Simulation summary

ZnPb4S2Te3 in R3m was studied in PBEsol, where its E<sub>f</sub> equals -0.25 eV per atom. Within HISS, ZnSiSb<sub>2</sub> in #122 is found to have a hole eff. mass (directional harmonic avg.) of 0.177 m_e. Within r²SCAN, CaGe<sub>2</sub>O<sub>5</sub> in #2 is found to have a static dielectric constant κ of 11.3. In the lab, CaGe2O5 (phase not stated) shows a static permittivity of 10.9 (ceramic, at 10 GHz). Within MACE-MPA-0 (machine-learned potential), AuPdIn in #12 is found to have a mean atomic volume of 18.1 Å3/atom. Within r²SCAN, SnCdS2 in C2 (on the lattice of SnHgS2) (remark: doubtful: it relaxed to a cell whose proportions differ from the given one's by over 8%) is found to have a calculated VBM–CBM gap of 0.98 eV. Within OFR2, PtSnS in #29 is found to have a calculated VBM–CBM gap of 0.64 eV. Within r²SCAN, AlB2P3 in P3m1 is found to have a mean atomic volume of 14.4 Å3/atom. In<sub>2</sub>AlGaN<sub>3</sub>Sb in #8 (fixed In<sub>2</sub>AlGaN<sub>3</sub>As cell) was studied in PBEsol (remark: without LO-TO splitting), where its ω<sub>max</sub>(Γ) equals 672 cm⁻¹.